Within r2SCAN+rVV10, the etch step (*Ge)2SiCl2 → the surface without it + SiCl2(g) (SiCl2 leaving; once the site has reacted with 1 Cl2; Ge in place of three of the site's Si neighbours) on dimer-reconstructed Si(100)-(2×1) surface with each dimer atom capped by one Cl (1.18 nm² cell) (remark: includes the strain of a crowded layer; the saddle may be that of another motion) is found to have a zero-point correction to the activation barrier of -0.06 eV.
The etch step (*O)3SiBr + H2O(g) → (*O)3Si(OH) + HBr(g) (H2O replacing Br) on hydroxylated α-cristobalite SiO₂(101) (4.9 OH/nm², single silanols) (1.63 nm² cell) was studied in r2SCAN+rVV10, where its ΔZPE‡ (relative to the adsorbed state) equals 0.03 eV, its ZPE correction to the transition-state energy relative to the separated reactants equals 0.12 eV, its zero-point energy correction to the adsorption energy prior to reaction equals 0.09 eV and its ZPE correction to the reaction energy (separated reactants → separated products) equals -0.04 eV.
The reaction SiHCl3(g) → SiHCl2* + Cl* (dissociative adsorption) at neighbouring atoms of two dimers in one row (bare Ge and bare Ge) on otherwise H-terminated Si(001)-(2×1) (2.36 nm² cell) was studied in r2SCAN+rVV10, where its ΔZPE‡ (transition state minus adsorbed state) equals -0.02 eV, its zero-point energy correction to the transition-state energy relative to the separated reactants equals -0.01 eV, its ZPE correction to the adsorption energy of the unreacted adsorbed state equals 0.01 eV and its change in the product's energy relative to the separated reactants on including ZPE equals 0.01 eV.